Calculated properties

Within r2SCAN on HSE06 geometries, Sb on Si's site next to Zn on Si's site in diamond cubic Si (space group Fd-3m) (charge 0, spin 1/2, about Cs symmetry, nucleus: Si with 1 Zn at 2.32 Å and 3 Si at 2.33 to 2.34 Å, 4.01 Å from the atom with the most spin) (remark: probably depends on the cell's size) is found to have a local spin population from Voronoi analysis of 0.005 electrons.